{"compound": "orthorhombic Ge3Si11", "space_group": "Imm2, orthorhombic", "system": "+3% axial strain along [100] at fixed cross-section", "method": "GFN1-xTB (tight binding)", "remark": "doubtful: the gap is so narrow that the bands may be inverted", "harmonic average of the effective mass of holes over crystal directions [m0]": 0.285}